Calculated properties

gaseous TeEtF⁺ (doublet, cation of: ethylfluorotellurium) was studied in ωB97X-D3(BJ), where its Te–C distance (center to ligand) equals 2.097 Å, its Te-F internuclear distance equals 1.853 Å and its carbon–tellurium–fluorine angle equals 95 deg. a single Au adatom on bare α-quartz SiO2(0001), closed by siloxane bridges was studied in transition-state theory on rev-vdW-DF2 (remark: the same calculation in r2SCAN+rVV10 missed its lab check on barriers; the prefactor is assumed, and may be tenfold off; only a scale, as the barrier is under 3 kT), where its adatom hop rate per path along the second-easiest diffusion direction at 25 °C equals 1.8e+12 s⁻¹, its adatom hop rate per path along the second-easiest diffusion direction at 100 °C equals 2.9e+12 s⁻¹, its adatom hop rate per path along the second-easiest diffusion direction at 250 °C equals 5.4e+12 s⁻¹ and its adatom hop rate per path along the second-easiest diffusion direction at 400 °C equals 8.1e+12 s⁻¹. the elementary step CCHC(C)CHCCHC* + * → CCHC(C)CHC* + CHC* on Ru(10-11) was studied in rev-vdW-DF2 (remark: this method missed its lab check), where its transition-state energy relative to the adsorbed reactant equals 0.94 eV. Within ωB97M-V//ωB97X-D3(BJ), the gas-phase dissociative electron attachment e⁻ + SiFBr → SiBr⁻ + F (remark: not checked against measurements) is found to have a reaction threshold energy from thermochemistry at 0 K of 5.10 eV. A struck N lattice atom in trisilicon tetranitride (single run in a 182-atom β-Si3N4 supercell at 0 K, primary knock-on atom on a threefold axis with 3 Si nearest neighbours, launched with 32.6 eV roughly 3° off [11-20], 22° from head-on with one of them, on a line missing the N atom 4.8 Å ahead by 0.2 Å) was studied in r²SCAN (remark: not checked against measurements), where its stored energy E_stored of the displacement damage after structural relaxation equals 9.69 eV. The reaction O-H* + HfCp(NMe2)3 → O-Hf(C5H5)(NMe2)2* + HNMe2 (HfCp(NMe2)3 = (cyclopentadienyl)tris(dimethylamido)hafnium) at a full inhibitor layer of trimethoxy(propyl)silane (bound by Si(nPr)(OMe)3 + H* → SiC5H13O2* + CH4O; 2.5 per nm²), less one molecule per cell, on amorphous HfO2 with 6.7 OH per 100 Å² of surface (surface cell area 1.19 nm²) was studied in optB88-vdW//r²SCAN+rVV10 (remark: not checked against measurements; one patch of a glass that a learned potential made), where its transition-state energy relative to the separated reactants equals 0.18 eV, its ETS − EIS, with the adsorbed state as initial state (IS) equals 1.51 eV, its inhibitor-induced shift in transition-state energy (inhibited minus uninhibited surface, each at its best site) equals 1.91 eV, its reaction energy from the separated reactants to the adsorbed products equals -0.61 eV and its reaction energy to the fully separated products, referenced to the separated reactants equals -0.58 eV. Interstitial nitrogen paired with off-centre substitutional oxygen on the iridium site in iridium (#225) (108 atoms in the defect-free supercell) was studied in PBEsol on rescaled r²SCAN geometries (remark: not checked against measurements; may include binding to the vacancy beside O; the interaction reaches far, so further shells and periodic images may matter; only an order of magnitude, with no vibrational entropy), where its log₁₀ Keq for the pairing reaction X + Y ⇌ XY at 100 °C (dilute limit, concentrations normalized per host atom) equals 12.9 and its log₁₀ Keq for the pairing reaction X + Y ⇌ XY at 400 °C (dilute limit, concentrations normalized per host atom) equals 7.1. gaseous GeO2 (name: germanium dioxide) was studied in ωB97X-D3(BJ), where its vibrational wavenumber in the harmonic approximation (mode 1 out of 4, lowest first) equals 224 cm^-1, its vibrational wavenumber in the harmonic approximation (mode 2 out of 4, lowest first) equals 227 cm^-1, its vibrational wavenumber in the harmonic approximation (mode 3 out of 4, lowest first) equals 937 cm^-1 and its vibrational wavenumber in the harmonic approximation (mode 4 out of 4, lowest first) equals 1114 cm^-1. Within r²SCAN, an O atom (bonded to 3 Ga at 1.87 to 1.93 Å) (the lower in coupling of 2 such) in Ga-Zn-O in the amorphous phase (Ga:Zn at. ratio 2:1) (quenched structure 1, no defects) (remark: such values missed their lab check; a learned potential made the glass) is found to have a ¹⁷O QCC (C_Q) of 5.56 MHz and an electric-field-gradient (EFG) asymmetry η of 0.48. chlorine-modified In2O3(111) (bixbyite, bare starting surface, 0.6 substitutions/nm², each replacing one O with 2 Cl) (1.78 nm² supercell) was studied in r²SCAN+rVV10, where its ΔE_vac vs. the unmodified surface (referenced to the potential deep in the slab) equals 0.23 eV. Within a mean-field microkinetic model on r²SCAN+rVV10//rev-vdW-DF2 (worse than guessing on published processes), thermal ALD of IrAl on Al/Ir-terminated IrAl(110) from Ir(EtCp)(cod), then AlH3(N(CH3)3) (doses: 10 Pa for 2 s then 100 Pa for 10 s, with 5 s purges, cod: 1,5-cyclooctadiene) (remark: this model missed its lab check; the model has no sink for the precursor's carbon, so any that stays limits growth; the cycles deposit an excess of the co-reactant's metal, with solid AlN favoured; the co-reactant alone keeps depositing its own metal) is found to have a net Al atom uptake per ALD cycle at 200 °C of 4.2 atoms/nm² and a net Ir atom uptake per ALD cycle at 200 °C of 0.010 atoms/nm². Within r²SCAN, a Zn atom (bonded to 5 O; 2.65 Å from the defect) at an O vacancy holding one H (charge -1; as H on metal; the missing O was bonded to 1 Ga and 3 Zn; nearest metals Ga at 1.5 Å, Zn at 1.7 Å, Zn at 1.8 Å, Zn at 2.0 Å and Ga at 3.3 Å) in Ga-Zn-O in the amorphous phase (Ga:Zn at. ratio 1:1) (remark: such values missed their lab check; a learned potential made the glass; metals trap two of the electrons, and in HSE06 such forms are almost never as stable as charge +1) is found to have a QCC C_Q for Zn-67 of 14.8 MHz and an electric-field-gradient (EFG) asymmetry η of 0.50.